DFT-HSE06 run on FeCo2Pt5Ni2 [P4/mmm], (110)-oriented surface, film thickness 7.6 Å finished: calculated band gap = 0.00 eV
HSE12s+SOC run on La2PtPd2 [Immm] finished: calculated band gap = 0.00 eV
DFT-HSE06 run on Fr2SnI4 [I4/mmm], (100)-oriented surface, film thickness 9.2 Å finished: calculated band gap = 1.79 eV
PBEsol+DMFT run on CrPdP [P-62m], (10-10)-oriented surface, film thickness 16.4 Å finished: calculated band gap = 0.00 eV
DFT-HSE06 run on PdAu3In3Sn3 [P3m1] finished: calculated band gap = 0.00 eV
DFT-r2SCAN run on SrHF [P4/nmm] finished: calculated band gap = 3.26 eV
HISS run on NaCuZrTe3 [Pnma], (100)-oriented surface, film thickness 14.7 Å finished: calculated band gap = 0.76 eV
DD-r2SCANH run on LiNbO3-type ZnSnO3 [R3c] finished: calculated band gap = 3.85 eV; vs observed: band gap 3.4 eV
rMS-RPBEl run on CoCrAs2 [Pmn21], (100)-oriented surface, film thickness 3.5 Å finished: calculated band gap = 0.00 eV
DFT-HSE06 run on MgIn3Sn2, (010) film, about 14 Å thick (on the ordered crystal's own axes), with Ge for the outermost Sn finished: calculated band gap = 0.00 eV
DFT-HSE06 run on VWSn [I4/mmm], (101)-oriented surface, film thickness 12.5 Å finished: calculated band gap = 0.00 eV
r2SCAN-L run on Sn2HgS3 [I4/mmm] finished: calculated band gap = 0.00 eV